Within hybrid DFT (HSE06), the (V_Al–Hf_Al) defect complex in AlN (charge 0, spin 1, about Cs symmetry, nucleus: Al with 4 N at 1.87 to 1.89 Å, 1.87 Å from the atom with the most spin, mean of 2 alike, the higher in isotropic coupling's size of 2 such) (remark: the isotropic part lacks core polarization) is found to have an isotropic hyperfine parameter a for ²⁷Al of -14.9 MHz and a ²⁷Al anisotropic hyperfine constant b (A∥ = a + 2b) of 0.56 MHz.